DFT results

LiEuCdIn (space group F-43m) | DFT-r2SCAN | bulk modulus B_0: 42 GPa
CaLuRu2B4 (space group P21/m) | DFT-r2SCAN | ρ: 7.87 g/cm³ | crystal binding energy relative to isolated atoms: 5.99 eV atom⁻¹ | electronic density of states at the Fermi level N(E_F): 0.52 per eV per atom